Formula  System  Functional  Si-Br distance (bond to the leaving group) [Å]  Si-F distance (new bond) [Å]  Angle between the new bond and the bond to the leaving group [degrees]
intermediate in the aqueous cleavage of the Si-Br bond of Si(SiH3)3-Br (a cluster model of silicon after a halogen's etch) by HF2⁻  1 further explicit water, etchant at 1 mol/L, associative path; at this point: adduct  B3LYP-D4/C-PCM  2.815  1.783  180